DFT results

GFN1-xTB (tight binding) predicts that GeSi [Pmm2] has a lowest optical phonon at the zone centre (negative if imaginary) of 76.12 cm⁻¹. DFT (PBEsol) predicts that HfNbO8Ti2 [Cmm2] (at 2.5 GPa) (remark: doubtful) has a density of states within about 0.4 eV of the Fermi level of 0.347 states/eV per atom and a spin polarisation near the Fermi level of 34.76 %. MACE-MPA-0 (machine-learned potential) gives TaCrN2 [Imm2] a bulk modulus of 267 GPa. r2SCAN meta-GGA gives Fe2MnNi6Pd3 [Pmm2] a net magnetic moment of 1.30 μB per atom.